When perovskite GaGdO3 is calculated with DFT-r2SCAN, the n-type DOS effective mass is 0.52 m₀, the electron effective density of states (Nc) at 300 K is 9.4e+18 per cm³, the separation between the lowest conduction band and the next one of the same spin is 0.28 eV, the effective mass of holes is 4.9 m₀, the valence band DOS mass is 8.6 m₀ and the valence band effective density of states N_v at 300 K is 6.3e+20 per cm³.
When GaNbO4 (I-4) is calculated with r2SCAN+rVV10, the ΔE_f is -2.42 eV/atom.
When Br6Li2NaNp (R3) is calculated with r2SCAN+U, the neptunium 6d occupation number per atom is 1.7, the neptunium 5f occupation number per atom is 4.2, the VBM-referenced center of mass of the occupied Np 5f partial DOS is -0.35 eV, the bromine 4p occupation number per atom is 5.5 and the VBM-referenced center of mass of the occupied Br 4p partial DOS is -2.38 eV.
When Ba3PdPt (C2/m) is calculated with DFT-r2SCAN, the bare plasma frequency ω_pl is 1.91 eV, the Fermi velocity v_F (rms) is 3.34 ×10⁵ m/s, the ρ·λ is 48.7 ×10⁻¹⁶ Ω m², the plasma frequency along the direction where it is lowest is 1.59 eV, the largest principal plasma frequency is 2.07 eV and the ρ_0λ along the best axis is 40.8 ×10⁻¹⁶ Ω m².